Formula & Space group & System & expt. & Theory & Remark & Result \\
\hline
Al2B4SbPAs4 & Cm & - & - & DFT-PBEsol & - & cell volume per atom 16.7 Å³/atom \\
cubic ordered Mg0.25Zn0.75Se & P-43m, #215 & P at the Se position, 1-in-16 replacement & - & DFT-r2SCAN & - & ΔE_sub 2.45 eV \\
MgO & P63mc & (11-20) surface, 8.1 Å film & bulk MgO (Fm-3m): band gap 7.7 eV (approximate) & DFT (LDA) & - & calculated bandgap energy 2.89 eV \\
Ge4S6TeSe & - & sheet & - & DFT (LDA) & doubtful: it includes the strain energy of another functional's geometry & heat of formation -0.22 eV/atom \\
tetragonal Ba4YO5 & I4, #79 & - & - & DFT-PBEsol & - & density of electronic states g(E) within roughly 0.4 eV on either side of the Fermi level 0.220 states/eV per atom \\
monoclinic ordered Cs0.5K0.5PbBi & Cm, #8 & As at the Bi position, 1-in-12 replacement & - & DFT-HSE06 & - & ΔE_sub 0.10 eV \\
tetragonal GdZnAsO & P4/nmm, #129 & (100)-oriented surface, film thickness 3.9 Å & - & DFT-HSE06 & - & magnetic moment per atom 1.75 μB/atom \\
rhombohedral LaAuCu2 & R3m, #160 & (11-20)-oriented surface, film thickness 4.3 Å & - & optPBE-vdW & - & work function φ 4.04 eV \\